DFT results

BeCd2SeTe2 (I-4m2), (100) surface, 8.5 Å film; DFT (r2SCAN); surface energy: 0.31 J/m²
Sc₆AsS₅ (C2/m, no. 12); PET-MAD-S 1.6 (machine-learned potential); shear modulus (Hill average): 56.53 GPa; Young's modulus (Hill average): 142.0 GPa; Poisson's ratio (Hill average): 0.256; longitudinal speed of sound in a polycrystal: 6.696 km/s; transverse speed of sound in a polycrystal: 3.833 km/s; elastic Debye temperature: 482.4 K
YInSe₂ (R3m, no. 160), neutral Oᵢ, 28-atom host supercell; DFT (r2SCAN); largest shift of a host atom: 1.410 Å
Co₈Al (I4/mmm, no. 139), (001)-oriented surface, slab thickness = 3.5 Å; PET-OMat-S (machine-learned potential); surface energy: 2.45 J/m²
Sn₂Ge₆S₄Te₃Se (Cm, no. 8); PET-OMat-S (machine-learned potential); transverse speed of sound in a polycrystal: 1.855 km/s; elastic Debye temperature: 209.1 K
Mo₄Cr₅ (I4/mmm, no. 139), neutral V_Mo, 27-atom host supercell; DFT (PBEsol); density of states within about 0.4 eV of the Fermi level: 0.834 states/eV per atom
MoO₂Cl₂, N_O (site 2 of 2) in a sheet, on 1 of 8 sublattice sites; DFT (PBEsol); theoretical widest gap near the Fermi level: 1.874 eV; theoretical gap between filled and empty levels: 0.101 eV
Ir12SnGe3 (P-42m); DFT (r2SCAN); energy of formation: -0.05 eV per atom
FeCoPt3Ni4 (Cm); r2SCAN+rVV10 (remark: doubtful: it includes the strain energy of another functional's geometry); energy of formation: -0.16 eV per atom
ZrMn6AlIn3Sn2 (P-6m2); PBEsol+DMFT; largest lasting moment of a d shell in the paramagnet: 3.239 μB; largest instantaneous moment of a d shell: 3.466 μB
BaCd2 (Imma), (110) surface, 6.6 Å film; r2SCAN+rVV10+SOC; work function: 2.89 eV
CaPd₂GeSi (I4mm, no. 107), Al_Si, on 1 of 5 sublattice sites; hybrid DFT (HSE06); substitution energy: -0.03 eV
Sc₄SbTe₃ (I4/mmm, no. 139), (100)-oriented surface, slab thickness = 8.7 Å; hybrid DFT (HSE06) (remark: doubtful: it includes the strain energy of another functional's geometry); surface energy: 0.39 J/m²
Ca₂Cu₃Ge (P6₃/mmc, no. 194), neutral V_Ge, 36-atom host supercell; DFT-LDA; density of states within about 0.4 eV of the Fermi level: 0.431 states/eV per atom
LaScPt₂Zn (I-4m2, no. 119), (100)-oriented surface, slab thickness = 8.1 Å; MS-B86bl (remark: doubtful: it includes the strain energy of another functional's geometry); surface energy: 1.19 J/m²
BaSrPBr (R3m, no. 160), (11-20)-oriented surface, slab thickness = 9.0 Å; MS0 (remark: doubtful: it includes the strain energy of another functional's geometry); surface energy: 0.63 J/m²
ordered Hf₀.₅Zr₀.₅Zn₂ (F-43m, no. 216); hybrid DFT (HSE06); density of states within about 0.4 eV of the Fermi level: 0.834 states/eV per atom
AlB4P3Sb2 (R3m); rev-vdW-DF2; onset of strong absorption (10 per μm): 2.628 eV; reflectance at 589 nm: 34.11 %; refractive index at 589 nm: 3.806; extinction coefficient at 589 nm: 0.085; refractive index at 193 nm: 1.709; extinction coefficient at 193 nm: 2.978
Ta₂Ir₂Au (P4/mbm, no. 127); SevenNet-l3i5 (machine-learned potential); bulk modulus: 229 GPa
Ti12SnPb3 (Imm2); hybrid DFT (HSE06); theoretical band gap: 0.00 eV
MoRu6Al5 (Immm), (001) surface, 6.3 Å film; r2SCAN+D3(BJ); density of states within about 0.2 eV of the Fermi level: 0.681 states/eV per atom
NbIr₄Al₅ (P4/mmm, no. 123), (110)-oriented surface, slab thickness = 4.2 Å; r2SCAN+SOC (remark: doubtful: it includes the strain energy of another functional's geometry); surface energy: 2.17 J/m²
Zr6CO (R32); GAM; density of states within about 0.4 eV of the Fermi level: 0.747 states/eV per atom
Ni₆AgBi (P4/mmm, no. 123); DFT (PBEsol); volume: 12.6 Å³ per atom
YRhPdIn (F-43m); hybrid DFT (HSE06); density of states within about 0.2 eV of the Fermi level: 0.552 states/eV per atom; mean Fermi velocity: 5.961 10⁵ m/s
CoZnSnO₄ (Imma, no. 74), neutral V_Zn, 28-atom cell, μi = μi(pure element); SCAN+rVV10 (remark: doubtful: it includes the strain energy of another functional's geometry); defect formation energy: 4.37 eV
Sr₄FeSbO₈ (Cmmm, no. 65), N_O (next to 1 Fe), on 1 of 16 sublattice sites; PBEsol+DMFT (remark: not the ground state); largest lasting moment of a d shell in the paramagnet: 4.681 μB; largest instantaneous moment of a d shell: 4.712 μB
CdZnGeO₄ (Imma, no. 74), Sb_Zn, on 1 of 4 sublattice sites; DFT (r2SCAN); lattice constant a: 5.983 Å; lattice constant b: 6.258 Å; lattice constant c: 8.966 Å; mean distance from the doped site to its 6 nearest neighbours: 2.267 Å; change in volume per atom: 3.803 %
BaCaHgBi₂ (Cmc2₁, no. 36), (010)-oriented surface, slab thickness = 9.3 Å; hybrid DFT (HSE06); electron affinity: 1.87 eV
K₂FeC₄O₄ (Fddd, no. 70), neutral V_K, 44-atom cell, μi = μi(pure element); DFT (r2SCAN); defect formation energy: 3.19 eV
SrCa2Pd2 (P4/mbm), neutral Sr vacancy, 30-atom cell; DFT (r2SCAN); density of states within about 0.4 eV of the Fermi level: 0.437 states/eV per atom
MgZr₅ScSn (Amm2, no. 38); AM05; density of states within about 0.4 eV of the Fermi level: 1.063 states/eV per atom